compound & space group & method & result \\
\hline
AlCo$_{2}$Pr$_{2}$ & #15 & r2SCAN meta-GGA & plasma frequency 1.73 eV; rms Fermi velocity 1.83 ×10⁵ m/s; resistivity times mean free path 32.7 ×10⁻¹⁶ Ω m²; lowest plasma frequency 1.45 eV; highest plasma frequency 2.16 eV; resistivity times mean free path along best axis 22.8 ×10⁻¹⁶ Ω m² \\
SrCaTe2 & P63/mmc & r2SCAN+rVV10 & volume 34.6 Å³ per atom \\